* bare Mo(110) slab, reaction Mo(NtBu)2(NMe2)2 → Mo(NtBu)(NMe2)2* + NtBu* (Mo(NtBu)2(NMe2)2 = bis(tert-butylimido)bis(dimethylamido)molybdenum) at a full inhibitor layer of aniline (bound by aniline → C6H6N* + ½ H2; 2.6 per nm²), 1.54 nm² slab cell, gas phase at 10 Pa: transition-state theory on optB88-vdW//r2SCAN+rVV10 (remark: not checked against measurements; from a constrained structure, not a true saddle; its electronic state is in doubt; the final products' energy is unknown; with estimated vibrations) log10 of the net turnover frequency in s⁻¹ at 150 °C, neglecting competing reactions -79.8, log10 of the net turnover frequency in s⁻¹ at 250 °C, neglecting competing reactions -65.7, log10 of the net turnover frequency in s⁻¹ at 350 °C, neglecting competing reactions -56.2
* methylated amorphous SiO2 (a model of SiOCH), with 2.8 Si-CH3 and 1.4 OH per nm², reaction O-H* + Ru(EtCp)2 → O-Ru(EtCp)* + EtCpH (Ru(EtCp)2 = bis(ethylcyclopentadienyl)ruthenium) at a full inhibitor layer of (tert-butyl)(dimethylamino)dimethylsilane (bound by SiMe2(tBu)(NMe2) + H* → SiC6H15* + C2H7N; 0.7 per nm²), 1.45 nm² cell, gas at 10 Pa: transition-state theory on ωB97M-V//r2SCAN+rVV10 (remark: not checked against measurements; one patch of a glass that a learned potential made; the slab may have a lower form; with estimated vibrations) log10 of the net turnover frequency in s⁻¹ at 150 °C, neglecting competing reactions -24.8, log10 of the net turnover frequency in s⁻¹ at 250 °C, neglecting competing reactions -19.8, log10 of the net turnover frequency in s⁻¹ at 350 °C, neglecting competing reactions -16.8
* bare W(110), reaction [C4H10O3P]H* + Hf(NMe2)4 → [C4H10O3P]Hf(NMe2)3* + HNMe2 (Hf(NMe2)4 = tetrakis(dimethylamido)hafnium) at a full inhibitor layer of butylphosphonic acid (bound by BuPO3H2 → PC4H10O3* + ½ H2; 5.4 per nm²), 1.48 nm² cell, gas at 10 Pa: transition-state theory on optB88-vdW//r2SCAN+rVV10 (remark: not checked against measurements; from a constrained structure, not a true saddle; the final products' energy is unknown; with estimated vibrations) log10 of the net turnover frequency in s⁻¹ at 150 °C, neglecting competing reactions -56.5, log10 of the net turnover frequency in s⁻¹ at 250 °C, neglecting competing reactions -47.0, log10 of the net turnover frequency in s⁻¹ at 350 °C, neglecting competing reactions -40.5
* bare Ru(0001) slab, reaction HfCpCl3 → Hf(C5H5)Cl2* + Cl* (HfCpCl3 = trichloro(cyclopentadienyl)hafnium) at a full inhibitor layer of acetylacetone (enol) (bound by Hacac → C5H7O2* + ½ H2; 2.5 per nm²), 1.57 nm² slab cell, gas phase at 10 Pa: transition-state theory on r2SCAN+rVV10 (remark: not checked against measurements; from a constrained structure, not a true saddle; the inhibitors move aside, over an unknown barrier; the product can fall back, so it assumes a further step that takes 1 s; the top may be a constrained point on the way into the layer; with estimated vibrations) log10 of the net turnover frequency in s⁻¹ at 150 °C, neglecting competing reactions -12.0, log10 of the net turnover frequency in s⁻¹ at 250 °C, neglecting competing reactions -12.5, log10 of the net turnover frequency in s⁻¹ at 350 °C, neglecting competing reactions -12.8
* amorphous Al2O3 with 7.2 OH per nm², reaction O-H* + MoOCl4 → O-MoOCl3* + HCl at a full inhibitor layer of ethanol (bound by EtOH + OH* → C2H5O* + H2O; 5.4 per nm²), 1.11 nm² cell, gas at 10 Pa: transition-state theory on rev-vdW-DF2//r2SCAN+rVV10 (remark: not checked against measurements; an unconfirmed saddle; one patch of a glass that a learned potential made; the separated products may be too high; the slab has a lower form; with estimated vibrations) log10 of the net turnover frequency in s⁻¹ at 250 °C, neglecting competing reactions -1.4, log10 of the net turnover frequency in s⁻¹ at 400 °C, neglecting competing reactions -1.1, log10 of the net turnover frequency in s⁻¹ at 550 °C, neglecting competing reactions -0.8
* OH-covered Cu2O(100) (5.6 bridging OH per nm²), a model for native Cu oxide, reaction Ru(tmm)(CO)3 → Ru(tmm)(CO)2* + CO (Ru(tmm)(CO)3 = tricarbonyl(trimethylenemethane)ruthenium) at a full inhibitor layer of ethanol (bound by EtOH + OH* → C2H5O* + H2O; 5.6 per nm²), less one molecule per cell,, 1.43 nm² slab cell, gas phase at 10 Pa: transition-state theory on r2SCAN+rVV10 (remark: not checked against measurements; with estimated vibrations) log10 of the net turnover frequency in s⁻¹ at 150 °C, neglecting competing reactions -21.6, log10 of the net turnover frequency in s⁻¹ at 250 °C, neglecting competing reactions -17.8, log10 of the net turnover frequency in s⁻¹ at 350 °C, neglecting competing reactions -15.1
* amorphous Si3N4 with 4.3 NH2 and 4.3 NH per 100 Å² of surface, reaction N-H* + Mo(NtBu)2(NMe2)2 → N-Mo(NtBu)2(NMe2)* + HNMe2 (Mo(NtBu)2(NMe2)2 = bis(tert-butylimido)bis(dimethylamido)molybdenum) at a full inhibitor layer of butanal (bound by butanal → C4H8O*; 0.9 per nm²), 1.16 nm² slab cell, gas phase at 10 Pa: transition-state theory on rev-vdW-DF2//r2SCAN+rVV10 (remark: not checked against measurements; crowded by its periodic images; its edge-sharing tetrahedra may be unusually reactive; one patch of a glass that a learned potential made; the slab has a lower form; with estimated vibrations) log10 of the net turnover frequency in s⁻¹ at 150 °C, neglecting competing reactions -1.7, log10 of the net turnover frequency in s⁻¹ at 250 °C, neglecting competing reactions -2.3, log10 of the net turnover frequency in s⁻¹ at 350 °C, neglecting competing reactions -2.6
* amorphous HfO2 with 6.7 OH per 100 Å² of surface, reaction O-H* + Hf(MeCp)2Me2 → O-Hf(MeCp)2Me* + CH4 (Hf(MeCp)2Me2 = dimethylbis(methylcyclopentadienyl)hafnium) at a full inhibitor layer of (dimethylamino)trimethylsilane (bound by SiMe3(NMe2) + H* → SiC3H9* + C2H7N; 2.5 per nm²), 1.19 nm² slab cell, gas phase at 10 Pa: transition-state theory on r2SCAN+rVV10 (remark: not checked against measurements; a surface atom is drawn up, over an unknown barrier; an unconfirmed saddle; one patch of a glass that a learned potential made; with estimated vibrations) log10 of the net turnover frequency in s⁻¹ at 150 °C, neglecting competing reactions -23.5, log10 of the net turnover frequency in s⁻¹ at 250 °C, neglecting competing reactions -19.6, log10 of the net turnover frequency in s⁻¹ at 350 °C, neglecting competing reactions -17.0